r2SCAN+rVV10 run on PbSiTe3 (Cmc21) (remark: without LO-TO splitting) finished: maximum zone-center phonon frequency (no LO-TO splitting) = 371 1/cm
r2SCAN run on MoNbCsO6 (Ima2) finished: max. k_t² = 18.6 %, maximum longitudinal piezoelectric strain coefficient = 48.0 pC/N, maximum longitudinal piezoelectric constant e33 = 3.01 C/m2, highest e31,f of a substrate-clamped film = 4.73 C/m2, maximum longitudinal piezoelectric voltage coefficient = 78.3 mV m/N, maximum energy harvesting figure of merit e31,f²/ε = 45.4 GPa